Relaxed structures from a DFT study of interstitial O near the interface of HfO2 on Si(001)

They can include metastable forms and reference structures, such as a clean host or a free molecule. Learned potentials proposed many of the starting structures, and made any amorphous part.

A periodic cell (H4Hf39O91Si104, charge -1, net moment 1 μB), relaxed in r2SCAN:
238
Lattice="10.8885 0 0 0 10.8885 0 -0.3885 -0.5417 31.6355" pbc="T T T"
O 1.309 9.353 0.161
O 1.177 4.15 0.272
Si 7.622 8.378 0.402
Si 0.143 10.488 0.409
Si 5.336 10.698 0.438
Si 2.392 3.079 0.554
Si 7.421 3.181 0.743
Si 5.809 4.979 0.734
Si 10.858 5.195 0.658
Si 2.369 8.223 0.701
Si 1.214 1.322 1.684
Si 9.305 9.487 1.7
Si 6.508 1.337 1.843
Si 9.284 4.035 1.926
Si 3.952 4.119 1.938
Si 6.671 6.799 1.909
Si 3.901 9.505 1.893
Si 1.117 6.754 1.982
Si 7.989 -0.011 3.115
Si 10.703 2.612 3.148
Si 2.524 0.027 3.182
Si 5.258 8.131 3.239
Si 10.602 8.162 3.208
Si 5.193 2.665 3.286
Si 2.565 5.454 3.284
Si 8.03 5.477 3.301
Si 9.329 1.316 4.546
Si 1.163 4.028 4.536
Si 1.128 9.537 4.526
Si 6.639 9.529 4.534
Si 3.843 1.331 4.631
Si 6.603 4.072 4.578
Si 3.886 6.818 4.637
Si 9.355 6.818 4.661
Si 5.257 -0.025 5.912
Si 10.67 -0.022 5.925
Si 7.979 2.701 5.907
Si 10.73 5.416 5.927
Si 2.491 8.186 5.922
Si 7.96 8.181 5.946
Si 2.496 2.71 5.954
Si 5.245 5.429 5.955
Si 1.131 1.35 7.29
Si 6.601 1.348 7.28
Si 3.869 4.074 7.313
Si 9.338 4.072 7.266
Si 1.171 6.795 7.303
Si 6.606 6.811 7.293
Si 3.881 9.522 7.274
Si 9.319 9.522 7.316
Si 2.52 0 8.609
Si 5.244 2.708 8.646
Si 10.677 2.723 8.633
Si 7.987 5.448 8.609
Si 5.225 8.155 8.629
Si 7.942 -0.008 8.652
Si 2.526 5.447 8.671
Si 10.679 8.147 8.652
Si 3.855 1.347 9.997
Si 9.302 1.38 9.978
Si 1.143 4.077 10.014
Si 6.62 4.108 9.966
Si 3.901 6.807 10.021
Si 9.323 6.78 10.02
Si 1.175 9.528 9.974
Si 6.565 9.511 10.011
Si 10.684 0.02 11.275
Si 7.974 2.771 11.322
Si 7.908 8.11 11.346
Si 2.535 8.182 11.337
Si 5.196 -0.01 11.357
Si 2.506 2.713 11.357
Si 5.269 5.433 11.353
Si 10.692 5.436 11.388
Si 6.551 1.443 12.613
Si 9.316 9.523 12.566
Si 1.095 1.377 12.7
Si 3.902 4.067 12.696
Si 1.227 6.797 12.697
Si 9.314 4.089 12.768
Si 6.581 6.757 12.798
Si 3.844 9.525 12.766
Si 7.965 0.075 13.803
Si 10.671 8.175 13.906
Si 2.418 0.026 14.062
Si 5.241 2.728 14.088
Si -0.171 2.768 14.133
Si 2.625 5.452 14.069
Si 5.178 8.122 14.128
Si 7.952 5.388 14.19
Si 6.678 9.597 15.143
Si 9.234 1.344 15.293
Si 3.691 1.499 15.391
Si 9.453 6.796 15.354
Si 1.088 9.454 15.377
Si 1.217 4.199 15.481
Si 6.562 4.015 15.6
Si 3.906 6.748 15.628
Si 8.121 8.34 16.402
Si 10.314 -0.278 16.54
O 4.279 0.472 16.542
Si 1.971 7.676 16.629
Si 0.292 5.951 16.707
Si 7.684 2.294 16.781
Si 5.715 -0.167 16.916
Si 2.783 3.096 16.854
Si 5.123 5.208 17.093
O 9.165 9.493 17.191
O 7.054 7.58 17.326
O 6.71 1.065 17.367
O 3.972 4.063 17.558
O 10.61 0.392 18.023
H 8.381 2.873 17.959
H 2.185 8.143 18.02
O 5.277 9.728 18.143
O 2.306 2.341 18.231
O -0.026 5.445 18.215
O 5.743 5.724 18.532
Hf 6.037 7.899 19.025
Hf 9.253 10.191 19.308
Hf 1.034 1.365 19.438
O 7.756 8.921 19.438
O 3.955 7.845 19.602
O 1.73 10.274 19.556
Hf 3.74 9.952 19.735
O 10.609 2.81 19.789
O 8.107 0.853 19.902
O 4.37 1.028 19.922
O 8.598 6.114 19.868
Hf 10.144 4.83 19.955
O 6.001 2.986 20.054
Hf 3.97 3.143 20.212
O 10.152 8.715 20.313
O 2.512 4.539 20.488
Hf 6.864 4.921 20.475
O 8.538 3.743 20.664
O 5.501 9.713 20.735
O 10.52 0.348 20.779
Hf 6.276 0.862 20.805
O 6.551 7.084 20.792
O 2.125 1.95 21.056
O 4.844 5.033 21.073
Hf 3.37 6.594 21.154
Hf 8.41 7.827 21.195
Hf 9.246 1.978 21.381
O 0.367 5.257 21.54
Hf 0.891 9.561 21.479
O 1.552 7.624 21.591
O 2.984 10.045 21.651
O 7.665 9.876 21.911
O 7.349 1.915 22.204
O 4.07 2.861 22.245
Hf 1.687 3.788 22.278
O 9.165 6.322 22.44
O 4.445 7.634 22.368
O 6.932 4.901 22.522
O -0.193 2.801 22.563
O 5.27 0.481 22.69
Hf 3.225 0.848 22.756
Hf 5.729 9.086 22.786
O 3.053 5.405 22.947
O 10.214 8.715 22.863
Hf 0.188 6.745 23.006
Hf 5.037 4.509 23.238
O 1.104 -0.26 23.268
O 7.448 7.942 23.273
O 9.264 0.748 23.415
O 2.069 2.246 23.685
Hf 8.657 9.74 23.734
Hf 7.865 5.989 24.037
Hf 0.241 1.465 24.099
Hf 6.804 1.468 24.111
O 0.884 5.026 24.07
O 5.993 3.221 24.425
O 1.664 7.714 24.357
O 3.328 -0.264 24.512
O 5.755 5.974 24.53
O 6.706 10.335 24.45
O 4.989 8.574 24.785
O 9.962 6.642 24.856
Hf 2.64 5.978 24.963
O 3.688 4.227 25.108
O 8.572 4.4 25.233
Hf 1.683 9.561 25.282
O 5.16 1.314 25.629
O 0.281 2.848 25.553
O 8.886 9.599 25.727
O 0.754 0.387 25.807
O 8.019 1.495 25.784
Hf 10.545 4.791 25.784
O 7.68 7.023 25.865
Hf 4.8 10.257 25.925
Hf 5.704 7.236 26.116
Hf 4.413 2.981 26.422
O 3.687 6.82 26.5
O 1.439 5.651 26.564
Hf 9.439 7.758 26.589
O 0.376 8.696 26.741
O 3.07 9.479 26.808
Hf 7.828 3.267 26.869
O 5.97 4.17 26.914
O 6.253 9.179 27.074
Hf 8.033 -0.157 27.33
Hf 0.507 1.812 27.374
O 2.54 2.676 27.358
O 9.804 3.368 27.372
O 9.921 5.977 27.528
O 9.844 0.484 27.873
O 4.52 0.301 27.966
O 7.121 1.678 28.04
Hf 2.376 6.667 28.139
O 6.145 6.714 28.131
O 8.929 8.885 28.234
O 1.456 0.212 28.569
O 3.708 5.271 28.68
Hf -0.051 9.712 28.715
O 4.762 2.932 28.789
O 7.855 4.304 28.76
Hf 3.139 9.925 28.841
Hf 5.887 4.871 28.902
Hf 10.125 4.616 29.037
O 1.652 8.456 29.02
O 0.561 2.966 29.102
O 6.954 -0.467 29.215
Hf 2.536 3.61 29.17
O 1.236 5.361 29.196
O 4.367 8.394 29.232
Hf 6.356 8.461 29.202
Hf 5.663 1.148 29.304
O 7.482 7.349 30.511
O 10.205 10.256 30.523
O 4.408 -0.067 30.639
O 2.784 2.43 30.763
O 5.364 4.869 30.808
H 7.23 2.304 30.892
O 9.779 5.133 30.915
H 2.637 7.002 31.183
O 6.061 9.004 31.581

A periodic cell (H4Hf39O91Si104), relaxed in r2SCAN:
238
Lattice="10.8885 0 0 0 10.8885 0 -0.3885 -0.5417 31.6355" pbc="T T T"
O 1.318 9.36 0.158
O 1.181 4.154 0.273
Si 7.634 8.387 0.394
Si 0.149 10.492 0.397
Si 5.351 10.709 0.428
Si 2.398 3.083 0.542
Si 10.861 5.2 0.646
Si 7.432 3.189 0.731
Si 5.817 4.984 0.723
Si 2.38 8.228 0.683
Si 1.22 1.327 1.67
Si 9.315 9.494 1.692
Si 6.519 1.347 1.834
Si 9.29 4.04 1.915
Si 3.96 4.124 1.925
Si 6.68 6.805 1.897
Si 3.912 9.511 1.876
Si 1.125 6.76 1.964
Si 7.998 -0.004 3.103
Si 10.71 2.618 3.135
Si 2.532 0.03 3.165
Si 5.265 8.138 3.224
Si 10.613 8.167 3.194
Si 5.202 2.673 3.273
Si 2.571 5.46 3.268
Si 8.036 5.482 3.288
Si 9.335 1.323 4.532
Si 1.17 4.035 4.519
Si 1.137 9.542 4.51
Si 6.646 9.535 4.518
Si 3.85 1.336 4.612
Si 6.609 4.079 4.564
Si 3.892 6.825 4.618
Si 9.363 6.823 4.643
Si 5.264 -0.02 5.901
Si 10.678 -0.017 5.912
Si 2.503 2.716 5.939
Si 7.984 2.708 5.896
Si 5.249 5.435 5.941
Si 10.736 5.42 5.915
Si 2.497 8.192 5.91
Si 7.967 8.187 5.932
Si 1.139 1.356 7.274
Si 6.606 1.355 7.268
Si 3.874 4.079 7.299
Si 9.342 4.078 7.253
Si 1.176 6.801 7.291
Si 6.611 6.817 7.277
Si 3.886 9.528 7.26
Si 9.325 9.527 7.301
Si 2.526 0.006 8.605
Si 7.949 -0.004 8.647
Si 5.248 2.715 8.643
Si 10.684 2.728 8.627
Si 7.989 5.453 8.604
Si 5.231 8.162 8.623
Si 10.683 8.154 8.648
Si 2.53 5.451 8.666
Si 3.859 1.354 9.994
Si 9.308 1.385 9.972
Si 1.147 4.081 10.01
Si 6.623 4.114 9.964
Si 3.905 6.812 10.014
Si 9.324 6.786 10.014
Si 1.18 9.536 9.968
Si 6.571 9.516 10.005
Si 10.688 0.025 11.285
Si 7.98 2.776 11.327
Si 2.539 8.19 11.34
Si 5.201 -0.006 11.363
Si 2.511 2.72 11.365
Si 5.272 5.441 11.36
Si 10.692 5.44 11.392
Si 7.911 8.117 11.354
Si 6.562 1.443 12.618
Si 9.32 9.527 12.574
Si 1.1 1.383 12.709
Si 3.905 4.076 12.702
Si 1.226 6.805 12.695
Si 9.316 4.095 12.774
Si 6.583 6.765 12.807
Si 3.847 9.53 12.77
Si 7.973 0.077 13.825
Si 10.675 8.179 13.925
Si 2.425 0.028 14.072
Si 5.247 2.736 14.097
Si -0.171 2.775 14.145
Si 2.624 5.462 14.081
Si 5.18 8.131 14.145
Si 7.955 5.392 14.205
Si 6.683 9.599 15.161
Si 9.24 1.351 15.31
Si 3.694 1.507 15.393
Si 9.453 6.799 15.371
Si 1.097 9.458 15.392
Si 1.214 4.207 15.485
Si 6.565 4.021 15.613
Si 3.904 6.757 15.64
Si 8.12 8.34 16.422
O 4.29 0.484 16.536
Si 10.318 -0.276 16.558
Si 0.293 5.954 16.723
Si 1.973 7.68 16.651
Si 7.69 2.303 16.804
Si 5.718 -0.161 16.929
Si 2.776 3.098 16.856
Si 5.118 5.213 17.104
O 9.172 9.491 17.195
O 7.045 7.577 17.329
O 6.715 1.072 17.372
O 3.965 4.066 17.544
O 10.61 0.393 18.032
H 8.387 2.884 17.979
H 2.182 8.145 18.042
O 5.275 9.731 18.143
O 2.291 2.329 18.212
O -0.018 5.441 18.223
O 5.732 5.728 18.538
Hf 6.036 7.902 19.043
Hf 9.259 10.192 19.322
O 7.763 8.919 19.434
Hf 1.04 1.367 19.453
O 3.955 7.844 19.601
O 1.732 10.273 19.555
Hf 3.739 9.952 19.743
O 10.612 2.809 19.791
O 8.114 0.858 19.901
O 4.382 1.024 19.922
O 8.599 6.11 19.861
O 6.015 2.988 20.047
Hf 10.145 4.829 19.968
Hf 3.989 3.14 20.241
O 10.16 8.71 20.313
O 2.524 4.532 20.492
Hf 6.873 4.917 20.487
O 8.547 3.742 20.681
O 5.51 9.699 20.728
O 10.525 0.346 20.785
Hf 6.285 0.846 20.808
O 6.558 7.082 20.799
O 2.139 1.949 21.06
O 4.854 5.027 21.084
Hf 3.374 6.589 21.159
Hf 8.419 7.826 21.197
Hf 9.25 1.974 21.393
O 0.379 5.257 21.541
Hf 0.896 9.557 21.484
O 1.559 7.621 21.593
O 2.989 10.042 21.654
O 7.674 9.878 21.902
O 7.347 1.911 22.204
O 4.093 2.849 22.261
Hf 1.69 3.788 22.285
O 9.172 6.318 22.432
O 4.449 7.632 22.368
O 6.941 4.895 22.529
O -0.185 2.801 22.564
O 5.275 0.462 22.689
Hf 3.231 0.841 22.766
Hf 5.735 9.078 22.787
O 3.061 5.401 22.948
O 10.22 8.713 22.86
Hf 0.193 6.745 23.007
Hf 5.047 4.507 23.25
O 1.11 -0.263 23.271
O 7.459 7.945 23.27
O 9.272 0.75 23.407
O 2.075 2.244 23.687
Hf 8.663 9.743 23.732
Hf 7.873 5.991 24.036
Hf 0.247 1.462 24.101
Hf 6.806 1.467 24.112
O 0.889 5.024 24.068
O 6.012 3.227 24.442
O 1.667 7.712 24.357
O 3.33 -0.271 24.515
O 5.762 5.978 24.528
O 6.719 10.333 24.451
O 4.995 8.575 24.782
O 9.966 6.642 24.852
Hf 2.646 5.977 24.961
O 3.696 4.226 25.106
O 8.579 4.402 25.226
Hf 1.686 9.558 25.284
O 5.159 1.312 25.614
O 0.287 2.846 25.553
O 8.904 9.6 25.723
O 0.757 0.383 25.809
O 8.029 1.495 25.776
Hf 10.549 4.788 25.779
O 7.684 7.024 25.863
Hf 4.807 10.255 25.922
Hf 5.707 7.236 26.114
Hf 4.419 2.979 26.418
O 3.69 6.82 26.498
O 1.442 5.646 26.559
Hf 9.442 7.756 26.587
O 0.385 8.689 26.75
O 3.078 9.473 26.808
Hf 7.828 3.272 26.856
O 5.969 4.178 26.911
O 6.263 9.183 27.069
Hf 8.04 -0.151 27.32
Hf 0.51 1.813 27.373
O 2.543 2.678 27.352
O 9.803 3.366 27.367
O 9.925 5.975 27.522
O 9.849 0.484 27.872
O 4.522 0.308 27.955
O 7.119 1.684 28.023
Hf 2.366 6.666 28.13
O 6.149 6.72 28.128
O 8.929 8.884 28.23
O 1.46 0.212 28.568
O 3.706 5.28 28.68
Hf -0.045 9.711 28.706
O 4.763 2.94 28.784
O 7.856 4.307 28.754
Hf 3.146 9.924 28.833
Hf 5.889 4.878 28.892
Hf 10.121 4.614 29.028
O 1.664 8.456 29.024
O 0.562 2.968 29.1
O 6.963 -0.455 29.209
Hf 2.538 3.616 29.16
O 1.233 5.362 29.194
O 4.396 8.421 29.249
Hf 6.379 8.47 29.189
Hf 5.666 1.154 29.289
O 7.497 7.357 30.508
O 10.204 10.257 30.517
O 4.421 -0.045 30.643
O 2.79 2.435 30.756
O 5.366 4.877 30.803
H 7.254 2.312 30.886
O 9.776 5.135 30.91
H 2.648 7.004 31.169
O 6.082 9.019 31.589

A periodic cell (H4Hf39O91Si104), relaxed in r2SCAN:
238
Lattice="10.8885 0 0 0 10.8885 0 -0.3885 -0.5417 31.6355" pbc="T T T"
O 1.316 9.359 0.157
O 1.178 4.158 0.276
Si 7.638 8.391 0.398
Si 0.145 10.488 0.398
Si 5.357 10.715 0.423
Si 2.389 3.082 0.549
Si 10.853 5.201 0.643
Si 7.427 3.19 0.732
Si 5.813 4.985 0.725
Si 2.379 8.228 0.683
Si 1.214 1.326 1.674
Si 9.315 9.495 1.7
Si 6.518 1.35 1.838
Si 9.284 4.042 1.915
Si 3.956 4.123 1.927
Si 6.676 6.808 1.897
Si 3.913 9.515 1.869
Si 1.119 6.762 1.961
Si 7.995 -0.001 3.107
Si 10.703 2.619 3.134
Si 2.534 0.03 3.165
Si 5.261 8.141 3.222
Si 10.613 8.168 3.199
Si 5.199 2.674 3.277
Si 2.564 5.461 3.266
Si 8.032 5.485 3.29
Si 9.331 1.327 4.534
Si 1.162 4.036 4.516
Si 1.138 9.543 4.513
Si 6.641 9.537 4.518
Si 3.85 1.335 4.618
Si 6.605 4.082 4.567
Si 3.886 6.827 4.615
Si 9.359 6.824 4.646
Si 5.266 -0.021 5.909
Si 10.676 -0.014 5.912
Si 2.494 2.717 5.934
Si 7.98 2.71 5.899
Si 5.242 5.438 5.941
Si 10.733 5.421 5.918
Si 2.495 8.192 5.914
Si 7.961 8.191 5.933
Si 1.136 1.357 7.276
Si 6.61 1.356 7.277
Si 3.861 4.082 7.292
Si 9.34 4.079 7.257
Si 1.172 6.801 7.295
Si 6.603 6.823 7.276
Si 3.883 9.526 7.266
Si 9.321 9.533 7.299
Si 2.521 0.005 8.607
Si 5.229 2.712 8.631
Si 10.685 2.731 8.632
Si 7.979 5.457 8.597
Si 5.227 8.162 8.636
Si 10.677 8.162 8.644
Si 7.96 0.001 8.662
Si 2.526 5.45 8.673
Si 6.596 4.119 9.937
Si 3.853 1.351 9.997
Si 9.33 1.386 9.995
Si 1.148 4.077 10.02
Si 3.899 6.81 10.029
Si 9.315 6.796 10.001
Si 1.175 9.535 9.971
Si 6.569 9.524 10.011
Si 10.726 0.031 11.323
Si 7.945 2.782 11.288
Si 5.194 -0.004 11.373
Si 2.512 2.71 11.38
Si 5.265 5.428 11.368
Si 10.681 5.45 11.372
Si 7.909 8.124 11.352
Si 2.526 8.192 11.351
Si 6.554 1.46 12.616
Si 9.321 9.536 12.571
Si 3.909 4.053 12.722
Si 9.259 4.119 12.705
Si 1.203 6.804 12.699
Si 1.154 1.372 12.778
Si 6.571 6.773 12.796
Si 3.841 9.528 12.783
Si 7.955 0.077 13.81
Si 10.669 8.197 13.932
Si 10.622 2.78 14.046
Si 5.266 2.736 14.136
Si 2.601 5.438 14.07
Si 5.161 8.114 14.146
Si 2.516 0.026 14.192
Si 7.95 5.421 14.183
Si 6.637 9.626 15.145
Si 9.21 1.367 15.293
Si 1.033 4.243 15.349
Si 9.396 6.86 15.372
Si 1.107 9.457 15.406
Si 4.013 1.292 15.558
Si 6.59 4.066 15.614
Si 3.873 6.73 15.641
Si 8.087 8.426 16.423
Si 10.347 -0.222 16.536
O 1.693 3.271 16.513
Si 0.228 5.982 16.685
Si 1.944 7.66 16.658
Si 5.573 -0.004 16.776
Si 7.675 2.332 16.801
Si 3.108 2.786 17.108
Si 5.142 5.241 17.119
O 9.179 9.559 17.176
O 6.641 1.137 17.336
O 7.011 7.717 17.369
O 4.071 4.034 17.591
O -0.212 0.444 18.008
H 8.398 2.869 17.979
O 5.024 9.937 18.02
H 2.14 8.09 18.061
O -0.029 5.42 18.18
O 5.727 5.833 18.532
O 2.762 2.126 18.557
Hf 5.997 7.983 19.083
Hf 9.308 10.219 19.281
Hf 1.076 1.374 19.505
O 7.75 9.025 19.457
O 3.911 7.861 19.601
O 1.718 10.261 19.568
O -0.218 2.833 19.786
O 6.032 3.17 19.836
O 8.652 6.159 19.848
Hf 3.709 9.971 19.759
O 8.171 0.879 19.887
Hf 10.176 4.842 19.952
O 4.51 0.968 20.174
Hf 4.092 3.099 20.25
O 10.174 8.724 20.268
O 2.561 4.458 20.504
Hf 6.874 4.946 20.452
O 8.576 3.773 20.669
O 5.497 9.555 20.69
O 10.548 0.364 20.784
O 6.585 7.101 20.767
Hf 6.406 0.582 20.884
O 4.871 5.043 21.114
Hf 3.358 6.541 21.144
O 2.123 1.873 21.152
Hf 8.469 7.815 21.162
Hf 9.246 2.003 21.387
O 0.414 5.245 21.53
Hf 0.892 9.543 21.5
O 1.549 7.608 21.594
O 2.974 10.019 21.684
O 7.594 9.939 21.932
O 7.323 1.892 22.165
O 4.165 2.811 22.292
Hf 1.707 3.75 22.288
O 9.18 6.301 22.416
O 4.43 7.576 22.366
O 6.957 4.902 22.513
O -0.18 2.788 22.575
O 5.314 0.342 22.744
Hf 3.282 0.835 22.756
O 10.162 8.686 22.795
Hf 5.703 8.994 22.832
O 3.064 5.365 22.95
Hf 0.198 6.721 23.005
O 7.468 7.947 23.246
O 1.06 -0.334 23.316
Hf 5.079 4.488 23.257
O 9.251 0.745 23.397
O 2.094 2.203 23.707
Hf 8.651 9.735 23.745
Hf 7.88 5.984 24.023
Hf 0.255 1.433 24.102
Hf 6.816 1.452 24.1
O 0.89 5 24.063
O 6.12 3.242 24.44
O 1.663 7.688 24.356
O 3.323 -0.297 24.514
O 5.771 5.979 24.526
O 6.747 10.32 24.551
O 9.971 6.633 24.842
O 4.992 8.557 24.782
Hf 2.651 5.948 24.955
O 3.722 4.2 25.113
O 8.586 4.409 25.215
Hf 1.688 9.541 25.284
O 5.132 1.331 25.566
O 0.282 2.824 25.55
O 8.97 9.595 25.709
O 0.763 0.368 25.825
O 8.05 1.493 25.761
Hf 10.55 4.766 25.772
O 7.686 7.038 25.847
Hf 4.819 10.264 25.908
Hf 5.709 7.22 26.131
Hf 4.39 2.955 26.455
O 1.441 5.618 26.55
O 3.685 6.802 26.494
Hf 9.454 7.738 26.584
Hf 7.803 3.271 26.818
O 0.404 8.651 26.768
O 3.095 9.456 26.806
O 5.942 4.176 26.913
O 6.258 9.168 27.069
Hf 8.037 -0.157 27.287
Hf 0.491 1.799 27.376
O 2.52 2.675 27.369
O 9.78 3.348 27.354
O 9.92 5.956 27.511
O 4.519 0.324 27.93
O 9.837 0.467 27.874
O 7.097 1.677 27.983
Hf 2.342 6.653 28.119
O 6.15 6.712 28.134
O 8.922 8.87 28.216
O 1.453 0.2 28.57
O 7.842 4.297 28.74
O 3.684 5.277 28.687
Hf -0.047 9.698 28.709
O 4.752 2.936 28.791
Hf 3.151 9.914 28.815
Hf 5.876 4.868 28.893
Hf 10.088 4.595 29.021
O 1.676 8.448 29.03
O 0.534 2.959 29.104
O 6.972 -0.45 29.191
Hf 2.507 3.617 29.174
O 1.206 5.355 29.186
Hf 6.401 8.473 29.187
Hf 5.667 1.15 29.277
O 4.423 8.445 29.262
O 7.512 7.36 30.515
O 10.196 10.242 30.516
O 4.437 -0.03 30.639
O 2.774 2.431 30.76
O 5.361 4.877 30.805
H 7.244 2.311 30.885
O 9.762 5.123 30.905
H 2.646 7 31.171
O 6.095 9.03 31.59

A periodic cell (H4Hf39O91Si104), relaxed in r2SCAN:
238
Lattice="10.8885 0 0 0 10.8885 0 -0.3885 -0.5417 31.6355" pbc="T T T"
O 1.283 9.374 0.149
O 1.148 4.166 0.272
Si 7.615 8.397 0.41
Si 0.117 10.511 0.39
Si 5.326 10.71 0.427
Si 2.369 3.101 0.546
Si 10.835 5.221 0.64
Si 7.392 3.208 0.725
Si 5.783 5.005 0.725
Si 2.345 8.245 0.678
Si 1.183 1.347 1.659
Si 9.285 9.521 1.692
Si 6.478 1.367 1.825
Si 9.251 4.065 1.9
Si 3.922 4.156 1.92
Si 6.642 6.824 1.9
Si 3.872 9.531 1.87
Si 1.088 6.785 1.959
Si 7.959 0.023 3.092
Si 10.668 2.64 3.114
Si 2.491 0.055 3.154
Si 5.224 8.161 3.216
Si 10.576 8.193 3.187
Si 5.16 2.701 3.26
Si 2.533 5.489 3.258
Si 7.998 5.502 3.281
Si 9.291 1.355 4.515
Si 1.121 4.064 4.49
Si 1.094 9.571 4.499
Si 6.599 9.567 4.5
Si 3.797 1.375 4.595
Si 6.564 4.106 4.552
Si 3.847 6.856 4.608
Si 9.318 6.852 4.629
Si 5.213 0.02 5.869
Si 10.629 0.014 5.894
Si 7.939 2.737 5.877
Si 2.442 2.755 5.919
Si 10.694 5.446 5.886
Si 5.202 5.465 5.926
Si 2.452 8.223 5.895
Si 7.917 8.219 5.911
Si 6.551 1.388 7.239
Si 9.297 4.114 7.223
Si 3.833 9.581 7.227
Si 1.075 1.399 7.255
Si 3.811 4.12 7.274
Si 1.125 6.826 7.261
Si 6.557 6.858 7.255
Si 9.27 9.562 7.278
Si 7.882 0.027 8.62
Si 2.468 0.052 8.573
Si 5.181 2.746 8.599
Si 10.612 2.763 8.615
Si 7.945 5.491 8.564
Si 5.18 8.228 8.586
Si 10.63 8.178 8.607
Si 2.478 5.498 8.652
Si 6.553 4.16 9.891
Si 1.113 9.573 9.912
Si 3.817 1.377 9.966
Si 9.211 1.423 9.953
Si 1.097 4.11 9.979
Si 9.271 6.825 9.98
Si 3.842 6.913 9.973
Si 6.52 9.551 10
Si 10.593 0.024 11.219
Si 2.472 2.746 11.321
Si 7.83 2.8 11.289
Si 10.636 5.477 11.342
Si 5.252 5.555 11.253
Si 7.865 8.15 11.343
Si 2.483 8.295 11.323
Si 5.141 0.019 11.367
Si 3.88 4.217 12.54
Si 1.035 1.347 12.599
Si 1.144 6.902 12.619
Si 9.232 9.579 12.585
Si 6.418 1.498 12.664
Si 9.188 4.137 12.654
Si 6.527 6.816 12.796
Si 3.792 9.602 12.825
Si 7.867 0.119 13.855
Si 10.591 2.765 13.901
Si 2.582 5.561 13.92
Si 10.61 8.21 13.916
Si 2.345 0.118 14.137
Si 5.064 2.899 14.061
Si 7.909 5.409 14.16
Si 5.12 8.139 14.188
Si 2.98 2.249 15.076
Si 1.295 4.002 15.077
Si 9.313 1.329 15.243
Si 6.599 9.636 15.226
Si 9.483 6.719 15.352
Si 1.108 9.393 15.404
Si 6.593 3.963 15.574
Si 3.902 6.621 15.645
Si 8.143 8.324 16.423
Si 0.407 5.68 16.616
Si 1.97 7.534 16.621
Si 10.369 10.585 16.552
Si 7.845 2.282 16.769
Si 5.822 -0.049 17.093
O 4.599 1.006 17.166
Si 3.646 2.312 17.216
Si 5.239 5.066 17.164
O 9.204 9.477 17.181
O 7.106 0.932 17.428
O 7.079 7.583 17.355
O 4.363 3.73 17.731
H 8.509 2.994 17.894
O -0.21 0.375 18.022
H 2.099 7.948 18.041
O 0.044 5.219 18.117
O 5.337 9.735 18.199
O 2.633 2.142 18.469
O 5.817 5.7 18.558
Hf 6.084 7.868 19.085
Hf 9.318 10.171 19.313
Hf 1.112 1.3 19.512
O 7.812 8.911 19.476
O 4 7.794 19.611
O 1.795 10.205 19.582
O -0.191 2.749 19.811
Hf 3.799 9.898 19.813
Hf 10.235 4.762 19.942
O 8.721 6.082 19.866
O 8.205 0.822 19.966
O 4.487 0.939 20.124
O 6.104 2.952 20.097
Hf 4.087 3.069 20.291
O 10.221 8.682 20.287
O 2.595 4.453 20.524
Hf 6.946 4.857 20.521
O 8.643 3.71 20.705
O 10.598 0.297 20.806
O 6.651 7.01 20.8
O 5.559 9.575 20.785
Hf 6.399 0.706 20.923
O 2.173 1.863 21.146
O 4.92 4.979 21.111
Hf 3.423 6.518 21.173
Hf 8.514 7.763 21.186
Hf 9.315 1.935 21.436
O 0.438 5.199 21.535
Hf 0.941 9.498 21.511
O 1.602 7.561 21.601
O 3.031 9.969 21.709
O 7.656 9.929 21.963
O 7.412 1.88 22.265
O 4.147 2.804 22.325
Hf 1.751 3.727 22.317
O 9.217 6.256 22.446
O 4.511 7.548 22.382
O -0.12 2.758 22.602
O 6.997 4.838 22.561
O 5.334 0.391 22.768
Hf 3.293 0.798 22.788
O 10.224 8.649 22.817
Hf 5.77 9.008 22.846
O 3.106 5.355 22.967
Hf 0.237 6.682 23.011
O 1.132 -0.345 23.317
Hf 5.099 4.467 23.282
O 7.515 7.915 23.257
O 9.35 0.696 23.416
O 2.136 2.182 23.737
Hf 8.703 9.708 23.745
Hf 0.304 1.409 24.135
O 0.93 4.977 24.08
Hf 7.921 5.959 24.052
Hf 6.832 1.427 24.158
O 1.695 7.671 24.361
O 3.365 -0.323 24.54
O 6.065 3.2 24.499
O 5.813 5.947 24.545
O 6.779 10.289 24.538
O 5.027 8.532 24.807
O 10.008 6.606 24.859
Hf 2.681 5.944 24.976
O 3.737 4.198 25.125
O 8.616 4.378 25.244
Hf 1.722 9.516 25.3
O 5.178 1.277 25.63
O 0.321 2.809 25.574
O 8.983 9.575 25.728
O 0.81 0.346 25.847
O 8.086 1.471 25.788
Hf -0.302 4.751 25.793
O 7.725 7.015 25.865
Hf 4.837 10.221 25.948
Hf 5.747 7.194 26.139
Hf 4.45 2.95 26.439
O 3.722 6.794 26.506
O 1.474 5.618 26.571
Hf 9.489 7.726 26.597
O 0.434 8.64 26.775
O 3.109 9.434 26.834
Hf 7.853 3.25 26.864
O 5.992 4.163 26.933
O 6.292 9.143 27.093
Hf 8.072 -0.184 27.314
Hf 0.537 1.784 27.395
O 2.574 2.654 27.369
O 9.826 3.338 27.381
O 9.955 5.943 27.528
O 9.873 0.457 27.878
O 4.548 0.282 27.965
O 7.133 1.653 28.012
Hf 2.395 6.657 28.138
O 6.187 6.693 28.146
O 8.963 8.857 28.232
O 1.481 0.191 28.597
O 3.731 5.262 28.676
Hf -0.023 9.686 28.727
O 4.791 2.918 28.81
O 7.879 4.276 28.768
Hf 5.917 4.854 28.909
Hf 3.166 9.906 28.853
Hf 10.15 4.594 29.037
O 0.589 2.953 29.111
O 1.683 8.44 29.054
O 6.991 -0.479 29.22
Hf 2.564 3.607 29.166
O 1.26 5.35 29.203
Hf 6.386 8.453 29.199
Hf 5.696 1.129 29.295
O 4.405 8.385 29.254
O 7.498 7.358 30.533
O 10.178 10.271 30.509
O 4.408 -0.062 30.63
O 2.787 2.443 30.777
O 5.351 4.898 30.807
H 7.214 2.33 30.878
O 9.768 5.159 30.898
H 2.622 7.011 31.175
O 6.061 9.022 31.6
